Computed values

Mg2O4Tc [No. 44] by HSE06 → calculated energy gap 3.14 eV
GaIn2Sn2Zn [No. 72] by r2SCAN → ε2^inter(0.5 eV) 110, ε2^inter(0.75 eV) 63, ε2^inter(1 eV) 49, ε2^inter(1.25 eV) 40, ε2^inter(1.5 eV) 50, ε2^inter(2 eV) 37
Ca2MnRh4Sb3 [No. 115] by r2SCAN → electronic DOS at the Fermi energy 0.50 per eV per atom
KAuF5 [P-1] by r2SCAN → distance to the convex hull 21 meV per atom, cohesive energy 3.03 eV atom⁻¹, density 4.77 g/cc, heat of formation with spin-orbit effects included -1.819 eV atom⁻¹
Bi16Te3 [No. 166] by r2SCAN+rVV10 → G 18.4 GPa, Young modulus 47.1 GPa, Poisson ratio 0.28, density 9.24 g/cc, bulk modulus B 33.6 GPa, universal anisotropy index A^U 2.2
Cs2KSnF8 [P2/m] by r2SCAN → magnetic moment 0.08 μB/atom
Au2PdSn2 [No. 15] by r2SCAN → avg. Bader charge (Pd) -0.46 e, avg. Bader charge (Au) -0.46 e, avg. Bader charge (Sn) 0.69 e
Au2CsI8U [No. 12] by r2SCAN+rVV10 → principal EFG component Vzz at the Cs site -3.67 ×10²¹ V/m², EFG asymmetry parameter η at the Cs site 0.46, absolute value of the nuclear quadrupole coupling constant of cesium 0.305 MHz, highest Cs NQR frequency 0.064 MHz
IrZr2 [No. 140] by r2SCAN → volume-specific absorption cross-section σ_abs/V of a small sphere in H₂O (400–700 nm) 14 μm²/μm³, volume-specific absorption cross-section σ_abs/V of a small sphere in H₂O (700–1350 nm) 5.1 μm²/μm³
CuMnO8Pu2 [No. 65] by r2SCAN → cell volume per atom 12.0 Å3/atom
At2Cd [No. 164] by r2SCAN+rVV10 → heat of formation -0.52 eV atom⁻¹
SiSr [No. 62] by r2SCAN → real part of the dielectric constant at a wavelength of 633 nm 14, ε″(633 nm) 14